Simulation summary

1. P vacancy near the pseudomorphic In₀.₅Ga₀.₅As/InP(001) interface, 2.3 Å from interface 1 on the InP side: HISS (remark: one site in one model; one charge is only metastable; the same calculation in HSE06 missed its lab check) thermodynamic charge-state transition energy (+3/+1) from the valence band top of In₀.₅Ga₀.₅As -0.05 eV, thermodynamic charge-state transition energy (+2/+1) from the valence band top of In₀.₅Ga₀.₅As -0.24 eV, thermodynamic charge-state transition energy (+1/0) from the valence band top of In₀.₅Ga₀.₅As 0.89 eV
2. Ga vacancy near the interface between Al₂O₃ and In₀.₅Ga₀.₅As(110), site 5.0 Å inside In₀.₅Ga₀.₅As from interface 1, where the upper (110) face of In₀.₅Ga₀.₅As meets Al₂O₃, with 4 As nearest neighbours: DFT (r2SCAN) (remark: one site in one model; one charge is only metastable; the defect moves or rebonds away from this site; not converged with the cell's size; the same calculation in HSE06 missed its lab check) thermodynamic charge-state transition energy (+1/0) from the valence band top of In₀.₅Ga₀.₅As 0.43 eV, thermodynamic charge-state transition energy (0/-1) from the valence band top of In₀.₅Ga₀.₅As 0.33 eV
3. an As vacancy near the interface of pseudomorphic In0.5Al0.5As on In0.5Ga0.5As(001), 2.2 Å into the In0.5Al0.5As from interface 1, at a site bonded to 2 Al + 2 In: HISS (remark: one site in one model; one charge is only metastable; the same calculation in HSE06 missed its lab check) thermodynamic charge-state transition energy (+3/+1) from the valence band top of In₀.₅Ga₀.₅As -0.14 eV, thermodynamic charge-state transition energy (+2/+1) from the valence band top of In₀.₅Ga₀.₅As -0.41 eV, thermodynamic charge-state transition energy (+1/0) from the valence band top of In₀.₅Ga₀.₅As 1.07 eV, thermodynamic charge-state transition energy (+1/-1) from the valence band top of In₀.₅Ga₀.₅As 1.04 eV, thermodynamic charge-state transition energy (0/-1) from the valence band top of In₀.₅Ga₀.₅As 1.00 eV